* Cl-covered Si(001)-2×1 with rebonded SB steps, reaction SiCl2(g) + Cl* → SiCl3* (insertion in a surface bond) at a surface Si atom that is rebonded to a step, 4.73 nm² cell: transition-state theory on HSE06-D3(BJ)//r²SCAN+rVV10 (remark: not checked against measurements) log10(rate/s⁻¹) per free site from the gas at 1 Torr, 400 °C 1.6, log10(rate/s⁻¹) per free site from the gas at 1 Torr, 600 °C 1.5, log10(rate/s⁻¹) per free site from the gas at 1 Torr, 800 °C 1.5, log10(rate/s⁻¹) per free site from the gas at 1 Torr, 1000 °C 1.6, base-10 logarithm of the rate constant (s⁻¹) at 400 °C, with the adsorbed state as the initial state 7.4, base-10 logarithm of the rate constant (s⁻¹) at 600 °C, with the adsorbed state as the initial state 8.7